Calculated properties

We ran rVV10 on the (101) surface of ThFe2Ge2 [I4/mmm] (7.5 Å film) (remark: doubtful: the cells may differ in a second way, such as a distortion that only some of them made, so their differences needn't come from the stated change) and found that its E_vac − E_F is 4.61 eV.
When the (111) surface of Fe3Sn [Pm-3m] (8.6 Å film) is calculated with PBEsol, the E_vac − E_F is 4.55 eV.
We ran PBEsol on the (311) surface of Pd3In [Pm-3m] (3.6 Å film) and found that its E_vac − E_F is 4.72 eV.
When the (110) surface of CrCu₈ [No. 139] (10.8 Å film) is calculated with HSE06, the E_vac − E_F is 4.27 eV.
We ran WC on a slab cut parallel to the (10-10) plane of MoPd₅ (about 8 Å thick ({11-20} on the underlying hexagonal axes), with Pt for the outermost Pd) and found that its E_vac − E_F is 5.11 eV.
When the (110) surface of Y₂ZnAl [No. 123] (7.5 Å film) is calculated with WC, the E_vac − E_F is 3.08 eV.
We ran r2SCAN+D4 on the (101) surface of Au4Cu [I4/mmm] (11.3 Å film) and found that its E_vac − E_F is 4.96 eV.
We ran r2SCAN on the (110) surface of Au₃CuIn [No. 14] (8.7 Å film) and found that its E_vac − E_F is 4.69 eV.
When Cl substituting for Se (site 3 of 3) in a sheet of Zr2SSe3 (1 in 18) is calculated with HSE06 (remark: doubtful: the k-mesh, or the interpolation on it, may be too coarse), the E_vac − E_F is 5.14 eV.
When the (11-20) surface of IrCo3Ni2 [P3m1] (6.4 Å film) is calculated with HSE06, the E_vac − E_F is 4.33 eV.
When the (001) surface of VMo4 [C2/m] (5.3 Å film) is calculated with PBEsol, the E_vac − E_F is 3.88 eV.
When a slab cut parallel to the (101) plane of Y₃Rh₂Sn (about 10 Å thick (on the ordered crystal's own axes), with Pt for the outermost Rh) is calculated with r2SCAN, the E_vac − E_F is 3.69 eV.
When the (100) surface of RbKSc2As2O [I4mm] (10.8 Å film) is calculated with r2SCAN+D3(BJ)-ATM, the E_vac − E_F is 2.54 eV.
We ran TASK on a slab cut parallel to the (10-10) plane of PdAuSb₂ (about 15 Å thick) and found that its E_vac − E_F is 4.45 eV.
When the (001) surface of CaAuAl₂ [No. 63] (10.5 Å film) is calculated with TM, the E_vac − E_F is 4.15 eV.
When the (001) surface of BaPdIn [C2/m] (11.4 Å film) is calculated with r2SCAN+rVV10, the E_vac − E_F is 2.28 eV.